First-principles data

formula & symmetry & theory & remark & effective mass of electrons [m₀] \\
\hline
NaPtPS2O2 & Ima2 & WC & doubtful & 1.27 \\
RbNaSn$_2$Cl$_6$ & R3, no. 146 & r2SCAN & - & 0.95 \\
Pb$_4$CdSTe$_4$ & R3m, no. 160 & TASK & - & 0.17 \\
BaCa2SrNb2O9 & P-3m1 & r2SCAN & - & 0.83 \\